Computed values

## electron-impact ion-pair formation of Ir⁺ and I⁻ from gas-phase IrI
r²SCAN-D4//ωB97X-D3(BJ) results
remark: not checked against measurements; a ground state's spin is unsure
thermochemical threshold E<sub>th</sub>(0 K): 8.60 eV

## the gas-phase ion-pair formation e⁻ + AlH2(NMe2) → AlH(NMe2)⁺ + H⁻ + e⁻
r²SCAN-D4//ωB97X-D3(BJ) results
remark: not checked against measurements
thermochemical threshold E<sub>th</sub>(0 K): 9.61 eV

## InCl<sub>2</sub>⁻ formation through loss of neutral NH<sub>3</sub> in DEA to gaseous InCl<sub>2</sub>(NH<sub>3</sub>)
B2GP-PLYP-D3(BJ)//ωB97X-D3(BJ) results
remark: not checked against measurements
thermochemical threshold E<sub>th</sub>(0 K): -2.47 eV

## dissociative electron attachment to gas-phase AlF<sub>2</sub>(NH<sub>2</sub>) yielding AlF(NH<sub>2</sub>)⁻ + F
CCSD(T)//ωB97X-D3(BJ) results
remark: not checked against measurements
thermochemical threshold E<sub>th</sub>(0 K): 5.34 eV